Simulation summary

| compound | symmetry | method | result |
|---|---|---|---|
| Al1 Mg1 Y2 | Fm-3m | r2SCAN | compression modulus 57 GPa |
| SrRh3C | Pm-3m | r2SCAN | principal component of the electric field gradient at the strontium site 0.00 ×10²¹ V/m²; principal component of the electric field gradient at the rhodium site 0.15 ×10²¹ V/m²; quadrupole asymmetry parameter for rhodium 0.00; principal component of the electric field gradient at the carbon site 0.00 ×10²¹ V/m² |
| C8H6Cl4CuN4 | P21/c | r²SCAN+rVV10 | copper 3d occupation number per atom 9.3; DOS-weighted average of E − E_VBM over occupied Cu 3d states -2.17 eV; carbon 2p occupation number per atom 2.4; DOS-weighted average of E − E_VBM over occupied C 2p states -5.83 eV; nitrogen 2p occupation number per atom 3.4; DOS-weighted average of E − E_VBM over occupied N 2p states -5.00 eV |
| O12 Rb2 Si1 Te3 | R-3m | r2SCAN | effective mass of electrons in the (001) plane 0.35 m_0; electron effective mass me* along the c direction 0.31 m_0 |
| Ba2 O6 Ru1 Sc1 | Fm-3m | r2SCAN | energy separation to the next valence band of the same spin 0.29 eV |
| Ba2 O6 Pb1 U1 | Fm-3m | r2SCAN | mean Ba Bader volume 26.4 Å3; mean Pb Bader volume 18.9 Å3; mean U Bader volume 13.8 Å3; mean O Bader volume 15.8 Å3 |
| CsOs(PO4)2 | P-3 | HSE06 | computed direct band gap 2.45 eV |
| Br2 Cl2 Cs2 Pt1 | Pmm2 | r²SCAN+rVV10 | hole effective mass along [100] 6.8 m_0; hole effective mass along the c axis 20 m_0; m*h,b 23 m_0 |
| Li3 Se3 Y1 | R-3 | r²SCAN shifted to the HSE06 gap | static index of refraction (electronic only) 2.22; optical dielectric constant 4.95; index of refraction n for 589 nm light 2.34; double refraction at long wavelengths 0.022; double refraction for 589 nm light 0.030; Abbe value 14 |
| C5H10N2O2 | P2_1/c | r²SCAN+rVV10 | electron band mass 2.70 m_0 |
| B2 Ge1 Ru5 Sc2 | P4/mbm | r2SCAN | reflectance at 450 nm 44 %; reflectance at 550 nm 38 %; reflectance at 633 nm 44 %; reflectance at 650 nm 45 % |
| C9H8ClN9O6 | P-1 | r²SCAN + SOC | magnitude of the valence-band spin splitting 0.00 meV; k-linear spin-splitting coefficient of the valence band 0.00 eV Å; energy separation of the spin-split conduction bands 0.00 meV; k-linear conduction-band spin-splitting coefficient 0.00 eV Å |